DFT results

[GGA-PBEsol] CuGaI₄ [I4̄], under 1 GPa (remark: without LO-TO splitting): highest-frequency Γ mode without LO–TO splitting = 214 cm-1
[r²SCAN+rVV10] FePt [Pmma]: computed band-gap energy = 0.00 eV [experiment: FePt (P4/mmm): band gap 0 eV (metallic, no gap)]
[r²SCAN] RhCu₅ [P4/mmm]: atomic volume = 11.9 Å3/atom
[TASK] CSi₇ [Amm2]: D(E) averaged from about 0.2 eV below to about 0.2 eV above E_F = 0.038 states/eV per atom